Computed values

C2 Sc1 Ta2 [R-3m] was studied in DFT (r2SCAN), where its atomic volume equals 13.4 Å³ per atom.